Crystal; Space group; Theory; Result
intermetallic La12Cu5In; #71; DFT (r2SCAN); "number of 5d electrons per lanthanum atom in filled states 2.3; occupied La 5d band center relative to the Fermi level -1.28 eV; number of 4f electrons per lanthanum atom in filled states 0.1; occupied La 4f band center relative to the Fermi level -1.10 eV; number of 3d electrons per copper atom in filled states 9.6; occupied Cu 3d band center relative to the Fermi level -3.33 eV"
Rb6Ti2O7; P21/c; DFT (r2SCAN); "number of 4p electrons per rubidium atom in filled states 6.0; band center ε_4p − E_VBM of occupied Rb states -9.74 eV; number of 3d electrons per titanium atom in filled states 2.2; band center ε_3d − E_VBM of occupied Ti states -1.80 eV; number of 2p electrons per oxygen atom in filled states 5.1; band center ε_2p − E_VBM of occupied O states -1.15 eV"